Simulation summary

r²SCAN+rVV10//rev-vdW-DF2 gives AlH(CH₃)Cl* → AlHCl* + CH₃* on Al/Co-terminated CoAl(110) (remark: the same calculation in rev-vdW-DF2 missed its lab check; no saddle, as the path falls straight to the products; the slab's lower magnetic state isn't used) an energy of the highest point on the proposed path relative to the adsorbed reactant of 0.10 eV and a peak energy of the proposed reaction pathway with respect to the gaseous reactant of -2.94 eV.

PBEsol ΔSCF on r²SCAN+rVV10 geometries gives a Si atom (in C2H7Si; bonded to H and 2 C, and to O of the surface) of the adsorbed product of the step O-SiMe2(NMe2)* → O-SiHMe2* + MeN=CH2 (earlier: SiMe2(NMe2)2 binds at O-H and loses NMe2 as HNMe2) on OH-terminated α-cristobalite SiO₂(101) bearing 4.9 single Si–OH groups per square nanometer (adsorbed at an areal density of 0.61/nm²) (remark: its lab check passed, but had no case like this; the product may have lower forms) a Si 2p3/2 core ionization energy (relative to the vacuum level of the surface with no adsorbate, calibrated using one experimental peak) of 106.73 eV and a Si 2p3/2 relative binding energy (substrate line set to zero) of -1.67 eV.

B3LYP-D4/C-PCM with 12 explicit outer waters predicts that [As(C₃H₃O₄)(OH)₂]⁰(aq) (trigonal pyramidal, singlet, ligand bound by 1 carboxyl O, protonated at carboxyl O; ligand, in any protonation state: malonate) has a ⟨r(As–O_carboxyl)⟩ of 1.951 Å, a mean bond length ⟨As–OH⟩ of 1.779 Å, a H-bond count with outer waters (solute as donor) of 2 and a number of H-bonds accepted by the solute from the outer waters of 3.

r²SCAN with semicore states predicts that an O atom (bonded to 1 In and 2 Ga at 1.85 to 2.06 Å) in a-In–Ga–Zn–O with cation ratio In:Ga:Zn = 1:2:1 (no defects, quench #2) (remark: such values missed their lab check; a learned potential made the glass) has a ¹⁷O QCC (C_Q) of 6.07 MHz.

HSE06 ΔSCF on r²SCAN+rVV10 geometries predicts that an S atom (in F4S, which has no bond to the surface; bonded to 4 F) of reacted SF6 (split into F4S (with no bond to the surface) and 2 × F (on Si)) on Si(100)-(2×1), with one H on each dimer atom (coverage 0.85 per nm²) (remark: not checked against measurements; other products may be lower; less sure, as electrons probably drifted into a level that the hole pulls down; a charge-transfer final state, so the main line may lie higher) has a S 2p3/2 chemical shift referenced to the sulfur atom bonded to 6 F in the free SF₆ molecule of -5.74 eV.

r²SCAN molecular dynamics gives one impact of a neutral 15 eV He atom on clean W(100) (perpendicular impact on a slab at 0 K, lateral offsets of 0.90 Å from an uppermost W and 1.31 Å from W lying 1.5 Å below the top, depth positive below the highest host atom) (remark: one trajectory, not a mean) an E_kin of the projectile at 13.7 fs of 9.74 eV, an E_kin of the projectile at 16.7 fs of 9.00 eV, an E_kin of the projectile at 22.5 fs of 11.74 eV, an E_kin of the projectile at 28.3 fs of 12.15 eV, an E_kin of the projectile at 36 fs of 13.92 eV and an E_kin of the projectile at 41 fs of 14.06 eV.

detailed balance with unit sticking on optB88-vdW//rev-vdW-DF2 predicts that BH₂OC(CH₃)(CHC(CH₃)(O))(ads) on Ni(111) (remark: the same calculation in rev-vdW-DF2 missed its lab check on binding energies) has a common logarithm of the desorption rate coefficient k_des in s⁻¹ at 200 °C of 4.3, a common logarithm of the desorption rate coefficient k_des in s⁻¹ at 300 °C of 6.9 and a common logarithm of the desorption rate coefficient k_des in s⁻¹ at 400 °C of 8.7.

a mean-field microkinetic model on r²SCAN+rVV10//rev-vdW-DF2 (worse than guessing on published processes) predicts that thermal ALD of IrSi on Si-terminated IrSi(011) (b < a < c setting) using CpIr(C2H4)2 followed by SiH₄ (doses: 10 Pa for 2 s then 100 Pa for 10 s, with 5 s purges) (remark: this model missed its lab check; growth from the precursor alone may be false; the model has no sink for the precursor's carbon, so any that stays limits growth; no growth of IrSi, with solid SiC favoured; that may be false, as this functional puts deposition too far uphill) has a net GPC (Ir, 200 °C) of 0.00 atoms/nm², a net GPC (Si, 200 °C) of 0.00 atoms/nm², a net GPC (Ir, 300 °C) of 0.00 atoms/nm² and a net GPC (Si, 300 °C) of 0.0065 atoms/nm².